formula, space group, case, theory, result
titanium vanadium carbide (TiVC₂), "P3m1, trigonal", at the lattice parameters of TiSiC₂, r2SCAN, N(E) within ~0.2 eV of E_F 0.467 states/eV per atom; Fermi-surface average of v_F 3.613 10⁵ m/s
Pb₄SSe₂Te, "P4/mmm, tetragonal", -1% isotropic strain within the (001) plane, GFN1-xTB (tight binding), average volume per atom 25.9 Å³ per atom